DFT results

r²SCAN predicts that Ta4W (I4/m, No. 87) has a lowest plasma frequency of any direction of 5.94 eV, a highest plasma frequency of any direction of 7.44 eV, a plasma frequency along a of 5.94 eV, a plasma frequency along b of 5.94 eV, a plasma frequency along c of 7.44 eV and a root-mean-square Fermi velocity of 5.30 10⁵ m/s.

HSE predicts that tritin tetroxide (P2_1/c, No. 14) has an energy of formation of -1.43 eV per atom.

r²SCAN gives Y15PdAu16 (Fm-3m) an energy of formation of -0.89 eV per atom.

r²SCAN gives Ir32PdIn15B32 (C2/m, No. 12) a density of 13.77 g/cm³, an energy above competing phases of 11 meV/atom, a cohesive energy of 6.06 eV/atom and a states at Fermi level of 0.24 per eV per atom.